Computed values

bare C54-TiSi2(001), reaction HfCp2Cl2 → Hf(C5H5)2Cl* + Cl* (HfCp2Cl2 = dichlorobis(cyclopentadienyl)hafnium), 1.57 nm² cell
functional: r2SCAN+rVV10
remark: this method missed its lab check on barriers; the adsorbed molecule has a nearly broken bond; the slab has a lower form
activation energy from the adsorbed state: 0.58 eV